Calculated properties

| formula | symmetry | case | functional | remark | isotropic ¹⁸⁷Re hyperfine coupling a [MHz] | axial ¹⁸⁷Re hyperfine coupling b (A∥ = a + 2b) [MHz] |
|---|---|---|---|---|---|---|
| quartz (silicon dioxide) | P3₂21 | substitutional Re on the Si site, charge -1, spin 2, about C2 symmetry, nucleus: Re with 4 O at 1.95 to 1.98 Å, part of the defect and with the most spin | DD-PBE0 on HSE06 geometries | transition-metal guests' couplings missed their lab check; the ground state is unsure; the orbital term is left out, and may be large | 846 | -4.92 |
| diamond cubic Si | Fd-3m | Re on Si's site, charge 0, spin 1/2, about D2d symmetry, nucleus: Re with 4 Si at 2.37 Å, part of the defect and with the most spin | PBEsol on HSE06 geometries | transition-metal guests' couplings missed their lab check; another electronic state than HSE06's; not a gapped ground state in this method; the orbital term is left out, and may be large | -6.02 | 1.00 |